{"formula": "C-type yttrium(III) oxide", "case": "H_i–Si_Y, charge q = 0, host site Y (CN 6, d(Y–O) = 2.28 Å)", "xc": "r2SCAN meta-GGA", "remark": "such values missed their lab check, which had only other elements", "initial-state Y 3d binding-energy shift from the perfect crystal (mean over 2 atoms 3.5 Å from the defect's centre) [eV]": 0.22, "initial-state Y 3d binding-energy shift from the perfect crystal (mean over 3 atoms 3.8 Å from the defect's centre) [eV]": -0.21, "initial-state Y 3d binding-energy shift from the perfect crystal (mean over 2 atoms 4.2 Å from the defect's centre) [eV]": 0.24}